Q: What does rSCAN give for a sheet of CdZnCl4?
A: The IP is 8.26 eV.

Q: What does PBE+D3 give for a sheet of In3GaTe2Se2 (-2% uniaxial strain in its plane, at right angles to a shortest lattice vector) (remark: doubtful)?
A: The IP is 5.60 eV.

Task: estimate the HSE06@PBE result for a free-standing 2D crystal of In2GaSe2S.
Answer: IP 6.51 eV

Task: estimate the r²SCAN result for a sheet of Sc2Te3 (+2% uniaxial strain along a shortest lattice vector).
Answer: IP 5.69 eV

Q: What does LDA give for a free-standing 2D crystal of ZrPtS4 (+1% in-plane uniaxial strain perpendicular to the shortest lattice vector)?
A: The IP is 6.13 eV.

Q: What does r²SCAN give for a free-standing 2D crystal of Sc2Sb2SeS3Te2 (remark: doubtful)?
A: The IP is 6.30 eV.

Q: What does PBE give for a sheet of GaP?
A: The IP is 5.32 eV.

Task: estimate the HSE06@PBE result for a sheet of Sb2Te3 (-1% biaxial strain in its plane).
Answer: IP 4.74 eV